Task: estimate the r²SCAN result for Ga on Si's site at the threading edge (a-type) dislocation in SiC (P63mc) (4H polytype, Burgers vector 1/3⟨11-20⟩, line along [0001], glide plane (1-100), lowest core structure found, one defect per 10.1 Å of line) (remark: not checked against measurements).
Answer: core-site defect level (0/-1) above bulk E_v 1.04 eV and ε(0/-1) − E_VBM in the bulk 0.11 eV

Task: estimate the r²SCAN result for Ni_Si at the 90° Shockley partial in cubic Si (No. 227) (Burgers vector 1/6⟨112⟩, line along ⟨110⟩, glide plane (111), core structure: glide set, with the single-period reconstruction, one defect per 15.4 Å of line) (remark: not checked against measurements).
Answer: core-site defect level (0/-1) above bulk E_v 0.48 eV, ε(+1/0) − E_VBM in the bulk 0.09 eV and ε(0/-1) − E_VBM in the bulk 0.42 eV

Task: estimate the r²SCAN result for the In vacancy at the In-core Lomer dislocation in cubic indium phosphide (InP) (No. 216) (Burgers vector 1/2⟨110⟩, line along ⟨110⟩, glide plane (001), core structure: 5/7 ring, one defect per 16.7 Å of line) (remark: not checked against measurements; the crystal between the cell's cores is strongly sheared; a neighbour fills the vacancy at the core or in the bulk).
Answer: ε(+3/+1) − E_VBM in the bulk 0.07 eV and ε(+1/-3) − E_VBM in the bulk 0.80 eV